First-principles data

(C3AsN3F8)3(C3AsN3IF7) (space group P1), (-112) surface; r²SCAN+rVV10; surface energy 0.1 J/m2
Ag₂In₈As₇Te₃ (space group C2, No. 5); r²SCAN; formation energy -0.3 eV/atom